Simulation summary

Formula	Symmetry	Case	Functional	Remark	Ionization potential [eV]
ZrTiHf4S12	-	sheet	DFT-PBEsol	-	6.20
BN	P-6m2	sheet, 2 layers	rVV10	doubtful	5.90
tetragonal BaLaGaO₄	I4mm	(100) slab, slab thickness = 9.9 Å	DFT-PBE	-	4.36
orthorhombic Cd₂ZnTe₃	Imm2	(010) slab, slab thickness = 6.7 Å	RPBE	-	5.07
trigonal ordered Ga₀.₇₅Al₀.₂₅As	P3m1	(112̄0) slab, slab thickness = 4.0 Å	DFT-PBEsol	-	5.60
HfZrN₂Cl₂	-	two-dimensional (2D) nanosheet	DFT-PBEsol	-	6.61
monoclinic ordered ZnS₀.₈Se₀.₂	Cm	(010) slab, slab thickness = 3.8 Å	DFT-PBEsol	-	6.01
ReAg2Cl6	R-3	sheet, 1 layer	DFT-r2SCAN	-	6.71